Computed values

Crystal, System, Method, Remark, Result
"hydroxylated α-Al2O3(0001), with 15.3 bridging OH per nm²", "reaction O-AlCl2* + H2O → O-AlCl(OH)* + HCl (co-reactant's ligand exchange; following O-H* + AlCl3 → O-AlCl2* + HCl; the grafted Al is bonded to one O and two OH of the surface), 1.37 nm² cell", r²SCAN+rVV10, the saddle covers only part of the step, Bader partial charge of the reacting aluminum atom at the transition state 2.57 e; Bader partial charge of the reacting chlorine atom at the transition state -0.77 e; Bader partial charge of the reacting oxygen atom at the transition state -1.32 e; Bader partial charge of the reacting hydrogen atom at the transition state 0.61 e
"(NH2 + H)/AlN(10-10) (1 NH2 per top Al site, 1 H per top N site)", "etch step *Al + *NH2 + HF(g) → *Al-F + NH3(g) (HF turning NH2 into NH3), 0.93 nm² cell", r²SCAN+rVV10, the saddle covers only a later part of the step; charges from the smooth valence density, Bader effective charge of the reacting Al atom at the reaction's saddle point 2.43 e; Bader effective charge of the reacting N atom at the reaction's saddle point -1.52 e; Bader effective charge of the reacting F atom at the reaction's saddle point -0.85 e; Bader effective charge of the reacting H atom at the reaction's saddle point 0.53 e
NiAl(110) with 4.3 Cl per nm² on the terrace, "etch step *NiCl + *Cl → NiCl2(g) (the Ni is an adatom, and takes Cl from the terrace), 0.92 nm² cell", r²SCAN+rVV10, -, atomic charge of the reacting Al atom at the transition state from Bader analysis 1.62 e; atomic charge of the reacting Cl atom at the transition state from Bader analysis -0.77 e
α-cristobalite SiO2(101) slab with 4.9 single Si–OH groups per square nanometer of surface, "reaction O-AlBr2* + H → O-AlBr* + HBr (ligand's removal by a hydrogen atom; following O-H* + AlBr3 → O-AlBr2* + HBr; the grafted Al is bonded to one O and one OH of the surface), 1.63 nm² cell", r²SCAN+rVV10, charges from the smooth valence density, AIM charge of the reacting Al atom in the transition structure 1.95 e; AIM charge of the reacting Br atom in the transition structure -0.32 e; AIM charge of the reacting H atom in the transition structure 0.07 e